SnGe$_{10}$Si [P3m1, no. 156], neutral Ge-site vacancy (V$_\text{Ge}$) (site 9 of 10), periodic cell with 48 atoms by DFT (LDA) (remark: doubtful) => net spin moment of the cell 0.152 μB, largest spin moment on one atom 0.044 μB
Sc$_2$S$_3$ (scandium sesquisulfide), Bi replacing S (Bi$_\text{S}$) (3-fold site) in a sheet, 1 out of 21 by DFT (r2SCAN) => net spin moment of the cell 1 μB, largest spin moment on one atom 0.364 μB
SrAgVO$_4$ [P2$_1$/m, no. 11], neutral Sr-site vacancy (v$_\text{Sr}$), periodic cell with 28 atoms by DFT (PBEsol) => net spin moment of the cell 0.000 μB, largest spin moment on one atom 0.185 μB
Cu$_2$CoSnSe$_4$ (copper cobalt tin selenide) [I$\bar{4}$2m, no. 121], Zn replacing Cu (Zn$_\text{Cu}$), 1 out of 8 by SCAN+rVV10 (remark: doubtful) => net spin moment of the cell 0.018 μB, largest spin moment on one atom 2.274 μB
In$_3$GaAl$_4$N$_8$ [Cm, no. 8], neutral Al-site vacancy (V$_\text{Al}$) (site 3 of 4), periodic cell with 32 atoms by r2SCAN+D4 => net spin moment of the cell 2.997 μB, largest spin moment on one atom 0.587 μB
Hf$_4$ZrSSe$_9$ [P3m1, no. 156], neutral Hf-site vacancy (V$_\text{Hf}$) (site 1 of 4), periodic cell with 45 atoms by r2SCAN+D3(BJ)-ATM (remark: doubtful: the moment doesn't fit the electron count, so bands are partly filled on this k-mesh) => net spin moment of the cell 2.25 μB, largest spin moment on one atom 0.299 μB
Ge (germanium) [P4$_3$2$_1$2, no. 96], substitutional W impurity (W$_\text{Ge}$) (site 1 of 2), 1 out of 48 by TASK => net spin moment of the cell 2 μB, largest spin moment on one atom 1.620 μB
La3NbO7 [Cmcm], Ce substituting for La (4-fold site), 1 in 12 by DFT (r2SCAN) (remark: doubtful) => net spin moment of the cell 1 μB
Cr$_2$TiO$_4$ [C2/c, no. 15], Nb replacing Ti (Nb$_\text{Ti}$), 1 out of 4 by DFT (PBEsol) (remark: doubtful: it relaxed to a cell whose proportions differ from the given one's by over 8%) => net spin moment of the cell 0.579 μB, largest spin moment on one atom 2.839 μB
LiLuTe$_2$ [P$\bar{3}$m1, no. 164], neutral Te-site vacancy (V$_\text{Te}$), periodic cell with 36 atoms by r2SCAN+rVV10 (remark: doubtful: the moment doesn't fit the electron count, so bands are partly filled on this k-mesh) => net spin moment of the cell 0.819 μB, largest spin moment on one atom 0.062 μB
Ba3PtO4 [I4/mmm], Fe substituting for Pt, 1 in 4 by DFT (r2SCAN) => net spin moment of the cell 2 μB, largest spin moment on one atom 2.120 μB
Ag2SnSe3 [Fdd2], Mn substituting for Ag (site 1 of 3), 1 in 8 by MS-PBEl (remark: doubtful: the moment doesn't fit the electron count, so bands are partly filled on this k-mesh) => net spin moment of the cell 4.356 μB, largest spin moment on one atom 4.216 μB
ZrGeO4 [I41/a], Li substituting for Zr, 1 in 8 by PBEsol+SOC => net spin moment of the cell 2.998 μB, largest spin moment on one atom 0.273 μB, largest orbital moment on one atom, in size 0.004 μB
Cd2HgZnSe4 [Amm2], neutral Hg vacancy, 32-atom cell by r2SCAN+D4 (remark: doubtful: the moment doesn't fit the electron count, so bands are partly filled on this k-mesh) => net spin moment of the cell 0.596 μB, largest spin moment on one atom 0.114 μB
Na$_5$NpO$_6$ [C2/m, no. 12], neutral Na-site vacancy (V$_\text{Na}$) (site 2 of 3), periodic cell with 36 atoms by LDA+U => net spin moment of the cell 0.999 μB, largest spin moment on one atom 0.096 μB
Y$_2$Sc$_2$GaN$_5$ [R3m, no. 160], C replacing N (C$_\text{N}$) (next to 3 Ga and 3 Y), 1 out of 15 by DFT (r2SCAN) => net spin moment of the cell 1 μB, largest spin moment on one atom 0.464 μB
RbTlC2O6 [R-3], neutral Tl interstitial, 30-atom cell by DFT (r2SCAN) => net spin moment of the cell 1 μB, largest spin moment on one atom 0.233 μB
2H-ScCuO$_2$ [P6$_3$/mmc, no. 194], Cr replacing Sc (Cr$_\text{Sc}$), doped with 25% chromium by AM05 (remark: doubtful: the cell isn't fully relaxed) => net spin moment of the cell 0.424 μB, largest spin moment on one atom 0.322 μB
CuAl$_3$P$_2$Se$_2$ [P$\bar{4}$m2, no. 115], S replacing P (S$_\text{P}$), 1 out of 8 by N12 (remark: doubtful) => net spin moment of the cell 0.479 μB, largest spin moment on one atom 0.011 μB
VPt3Se6Te2 [P-3m1], Cr substituting for Pt (next to 6 Te), 1 in 9 by hybrid DFT (HSE06) => net spin moment of the cell 6.601 μB, largest spin moment on one atom 3.170 μB
Ga$_3$Al$_3$P$_4$As$_2$ [Cm, no. 8], neutral antisite Ga on the As sublattice (Ga$_\text{As}$) (site 2 of 2), periodic cell with 36 atoms by r2SCAN+D3(BJ)-ATM (remark: doubtful: the moment doesn't fit the electron count, so bands are partly filled on this k-mesh) => net spin moment of the cell 1.037 μB, largest spin moment on one atom 0.171 μB
B$_4$N$_3$P [Amm2, no. 38], neutral B-site vacancy (V$_\text{B}$) (next to 2 N), periodic cell with 64 atoms by rMS-RPBEl (remark: doubtful) => net spin moment of the cell 0.326 μB, largest spin moment on one atom 0.021 μB
ZnBr$_2$ (zinc dibromide), neutral antisite Zn on the Br sublattice (Zn$_\text{Br}$) in a sheet, periodic cell with 36 atoms by DFT (LDA) => net spin moment of the cell 1 μB, largest spin moment on one atom 0.309 μB
Bi$_2$OS$_2$ [P4/nmm, no. 129], C replacing S (C$_\text{S}$) (4-fold site), doped with 12.5% carbon by HSE06+D3(BJ) (remark: doubtful) => net spin moment of the cell 2 μB, largest spin moment on one atom 0.851 μB
orthorhombic dibarium silicate, Fe replacing Si (Fe$_\text{Si}$), 1 out of 4 by AK13 => net spin moment of the cell 4.001 μB, largest spin moment on one atom 3.067 μB
AlSCl [P2$_1$/m, no. 11], neutral interstitial H atom (H$_\text{i}$), periodic cell with 48 atoms by rVV10 => net spin moment of the cell 1 μB, largest spin moment on one atom 0.250 μB
Cu3Nb2O8 [P-1, No. 2], B at the Cu position (site 1 of 2), substitution level 1/6 by DFT (r2SCAN) (remark: not the ground state) => net spin moment of the cell 4 μB, largest spin moment on one atom 0.662 μB
Na2PbMnBr6 [R3], neutral Pb-on-Br antisite (site 2 of 2), 30-atom cell by r2SCAN+rVV10 => net spin moment of the cell 16 μB, largest spin moment on one atom 4.598 μB
Rb$_3$NaBe$_2$F$_8$ [P$\bar{3}$m1, no. 164], Li replacing Be (Li$_\text{Be}$), doped with 25% lithium by AM05 => net spin moment of the cell 1 μB, largest spin moment on one atom 0.217 μB
LaAlTa2O8 [Cm], neutral Al vacancy, 48-atom cell by SCAN+rVV10 => net spin moment of the cell 1 μB, largest spin moment on one atom 0.679 μB
tetradymite-type Bi2Te2Se [R-3m], Re substituting for Bi, 1 in 14 by hybrid DFT (HSE06) => net spin moment of the cell 2 μB
LaVOSe$_2$ [C2/m, no. 12], Sn replacing vanadium (Sn$_\text{V}$) (12-fold site), 1 out of 6 by HISS => net spin moment of the cell 11 μB, largest spin moment on one atom 2.618 μB